Simulation summary

We ran r2SCAN on BaSi2O2N2 (space group Cmc21) and found that its bandgap pressure coefficient αP is 16.3 meV/GPa, its calculated V(dE_g/dV) is -1.67 eV, its calculated derivative of the smallest direct gap with respect to ln V is -2.22 eV and its inverse volume compressibility is 102 GPa.
When Co1 Ga1 Nb6 (space group Pm-3) is calculated with r2SCAN, the largest spin magnetic moment in an atom-centered sphere is 1.54 Bohr magnetons.
We ran r2SCAN+rVV10 on C5H10N2O8Zn (space group P-1) and found that its C 2p PDOS per atom integrated over occupied states is 2.4, its centroid of the occupied C 2p PDOS (E_VBM = 0) is -4.87 eV, its O 2p PDOS per atom integrated over occupied states is 4.9 and its centroid of the occupied O 2p PDOS (E_VBM = 0) is -3.22 eV.
We ran r2SCAN on Cu1 Hf1 Ni1 Sc1 (space group F-43m) and found that its E_f is -0.30 eV per atom.